Calculated properties

| Formula | Case | Method | Result |
|---|---|---|---|
| the product complex of the gas-phase protolysis Rh(C2H4)2Cp + CH3OH → Rh(C2H4)2(CH3O) + CpH | singlet | ωB97X-D3(BJ) | d(H–C) for the bond formed by the reaction 1.11 Å; bond order (Mayer) of the H–C bond formed on going from reactants to products 0.91 |
| gas-phase adduct of AlH(CH3)2 with N2H4 preceding protonolysis to AlH(NH2NH)(CH3) and CH4 | singlet spin state | ωB97X-D3(BJ) | d(H–C) for the bond formed by the reaction 3.00 Å; bond order (Mayer) of the H–C bond formed on going from reactants to products 0.00 |
| product complex of the gas-phase protolysis IrCp(CO)2 + N2H4 → Ir(NH2NH)(CO)2 + CpH | singlet spin state | ωB97X-D3(BJ) | d(H–C) for the bond formed by the reaction 1.10 Å; bond order (Mayer) of the H–C bond formed on going from reactants to products 0.92 |
| transition state of the gas-phase protolysis MoCp(CO)2(NO) + HI → MoI(CO)2(NO) + CpH | S = 0 pathway | ωB97X-D3(BJ) | forming H–C bond length 1.33 Å; Mayer bond order of the forming H-C bond 0.44 |
| reactant complex of the gas-phase reaction Mo(MeCp)(CO)2(NO) + C6H5OH → Mo(OC6H5)(CO)2(NO) + MeCpH | singlet; second reactant: a molecular model of a phenolic hydroxyl; surface modeled: an oxidised carbon mask, or a resist; MeCpH: 1-methylcyclopentadiene | ωB97X-D3(BJ) | d(H–C) for the bond formed by the reaction 4.36 Å; bond order (Mayer) of the H–C bond formed on going from reactants to products 0.00 |
| the transition state of the gas-phase silylation Ga(CH3)3 + SiHCl3 → Ga(SiCl3)(CH3)2 + CH4 | singlet path | ωB97X-D3(BJ) | forming H–C bond length 1.53 Å; Mayer bond order of the forming H-C bond 0.32 |
| product complex of the gas-phase reaction Hf(CH3)2Cp2 + HOSiH2OSiH2OH → Hf(OSiH2OSiH2OH)(CH3)2Cp + CpH | singlet; second reactant: a molecular model of a pair of neighbouring silanols; surface modeled: silica | ωB97X-D3(BJ) | d(H–C) for the bond formed by the reaction 1.10 Å; bond order (Mayer) of the H–C bond formed on going from reactants to products 0.90 |
| product complex of the gas-phase protolysis Ir(C2H4)2Cp + N2H4 → Ir(NH2NH)(C2H4)2 + CpH | singlet spin state | ωB97X-D3(BJ) | d(H–C) for the bond formed by the reaction 1.10 Å; bond order (Mayer) of the H–C bond formed on going from reactants to products 0.92 |
| TS of the protolysis In(CH3)3(g) + HCl(g) → In(CH3)2Cl(g) + CH4(g) | S = 0 pathway | ωB97X-D3(BJ) | forming H–C bond length 1.62 Å; Mayer bond order of the forming H-C bond 0.26 |
| the transition state of the gas-phase addition WO2Cl2 + HCHO → W(HCOO)(OH)Cl2 | singlet path, step 2 of 2 | ωB97X-D3(BJ) | H–C separation for the bond that undergoes scission in the reaction 1.55 Å; MBO(H–C) for the bond broken during the reaction 0.44; d(H–O) for the bond formed by the reaction 1.24 Å; bond order (Mayer) of the H–O bond formed on going from reactants to products 0.49; d(C–O) for the bond formed by the reaction 1.34 Å; bond order (Mayer) of the C–O bond formed on going from reactants to products 1.04 |
| product complex of the gas-phase reaction HfCpCl3 + SiH(OSiH3)3 → Hf(Si(OSiH3)3)Cl3 + CpH | singlet; second reactant: a molecular model of a hydride; surface modeled: silica | ωB97X-D3(BJ) | d(H–C) for the bond formed by the reaction 1.10 Å; bond order (Mayer) of the H–C bond formed on going from reactants to products 0.91 |
| transition state of the gas-phase silylation Ir(EtCp)(chd) + SiH4 → Ir(SiH3)(chd) + EtCpH | singlet path; EtCpH: 1-ethylcyclopentadiene, chd: 1,3-cyclohexadiene | ωB97X-D3(BJ) | forming H–C bond length 1.64 Å; Mayer bond order of the forming H-C bond 0.35 |
| the transition state of the gas-phase reaction CoCp2 + Si(OH)4 → Co(OSi(OH)3)Cp + CpH | quartet path; second reactant: a molecular model of a silanol, in a model with no Si-H; surface modeled: silica | ωB97X-D3(BJ) | forming H–C bond length 1.35 Å; Mayer bond order of the forming H-C bond 0.54 |
| transition state of the gas-phase protolysis Rh(cod)Cp + HI → Rh(cod)I + CpH | singlet path; cod: 1,5-cyclooctadiene | ωB97X-D3(BJ) | forming H–C bond length 1.37 Å; Mayer bond order of the forming H-C bond 0.43 |
| gas-phase adduct of Ga(C2H5)3 with HCOOH preceding protonolysis to Ga(C2H5)2(HCOO) and C2H6 | singlet spin state | ωB97X-D3(BJ) | d(H–C) for the bond formed by the reaction 2.05 Å; bond order (Mayer) of the H–C bond formed on going from reactants to products 0.08 |
| transition state of the gas-phase reaction Ru(C2H5)Cp(CO)2 + cyclo[NHSiH2NHSiH2] → Ru(cyclo[NSiH2NHSiH2])Cp(CO)2 + C2H6 | singlet path; second reactant: a molecular model of a silazane ring of two Si; surface modeled: silicon nitride | ωB97X-D3(BJ) | forming H–C bond length 1.34 Å; Mayer bond order of the forming H-C bond 0.48 |
| transition state of the gas-phase reaction HfCp2Cl2 + Si(OH)(CH3)(OSiH3)2 → Hf(OSi(CH3)(OSiH3)2)CpCl2 + CpH | singlet path; second reactant: a molecular model of a silanol beside a methyl; surface modeled: a low-k organosilicate | ωB97X-D3(BJ) | forming H–C bond length 1.37 Å; Mayer bond order of the forming H-C bond 0.53 |
| transition state of the gas-phase silylation Si(CH3)3(N(CH3)2) + SiH4 → CH3N(CH3)Si(CH3)2SiH3 + CH4 | S = 0 pathway | ωB97X-D3(BJ) | forming H–C bond length 1.30 Å; Mayer bond order of the forming H-C bond 0.47 |
| the reactant complex of the gas-phase reaction CoCp(CO)2 + Si(OH)(NH2)3 → Co(OSi(NH2)3)(CO)2 + CpH | singlet; second reactant: a molecular model of a silanol on nitride; surface modeled: silicon nitride | ωB97X-D3(BJ) | d(H–C) for the bond formed by the reaction 2.65 Å; bond order (Mayer) of the H–C bond formed on going from reactants to products 0.00 |
| product complex of the gas-phase silylation Ir(C2H4)2Cp + SiH4 → Ir(C2H4)2(SiH3) + CpH | singlet spin state | ωB97X-D3(BJ) | d(H–C) for the bond formed by the reaction 1.10 Å; bond order (Mayer) of the H–C bond formed on going from reactants to products 0.95 |
| transition state of the gas-phase silylation Ru(C2H5)Cp(CO)2 + SiHCl3 → Ru(SiCl3)Cp(CO)2 + C2H6 | S = 0 pathway | ωB97X-D3(BJ) | forming H–C bond length 1.88 Å; Mayer bond order of the forming H-C bond 0.13 |
| transition state of the gas-phase protolysis Rh(C2H4)2Cp + HCl → Rh(C2H4)2Cl + CpH | S = 0 pathway | ωB97X-D3(BJ) | forming H–C bond length 1.23 Å; Mayer bond order of the forming H-C bond 0.62 |
| intermediate of the gas-phase silylation Ru(MeCp)2 + SiH4 → Ru(MeCp)(SiH3) + MeCpH | singlet, whose only reacting bonds are the old Ru-C and the new Ru-Si; MeCpH: 1-methylcyclopentadiene | ωB97X-D3(BJ) | d(H–C) for the bond formed by the reaction 2.71 Å; bond order (Mayer) of the H–C bond formed on going from reactants to products 0.03 |
| intermediate of the gas-phase silylation Pt(MeCp)(CH3)3 + SiH2Cl2 → Pt(SiHCl2)(MeCp)(CH3)2 + CH4 | S = 0, has the new Pt–Si bond and the Pt–C bond to be cleaved, lacks the other reacting bonds | ωB97X-D3(BJ) | d(H–C) for the bond formed by the reaction 2.11 Å; bond order (Mayer) of the H–C bond formed on going from reactants to products 0.07 |